crystal & case & method & remark & Si 2p3/2 core-level binding energy (CLBE, from the surface's pre-adsorption vacuum level, aligned to one measured peak) [eV] & ΔBE(Si 2p3/2) vs. the substrate peak [eV] & initial-state part of BE(Si 2p3/2) − BE(substrate Si 2p3/2) [eV] & screening component of the substrate-referenced silicon 2p3/2 binding-energy shift [eV] \\
\hline
bare (10-10) β-Si3N4 & surface Si atom (bonded to 3 N, and to Cl of the adsorbate; 0.4 Å above the adsorbate-free surface's top heavy atom) beside reacted HCl (split into Cl (on Si) and H (on N)), surface coverage 0.76 nm⁻² & r2SCAN ΔSCF on r2SCAN+rVV10 geometries & its lab check passed, but had no case like this; other products may be lower & 108.09 & 0.70 & 0.56 & 0.14 \\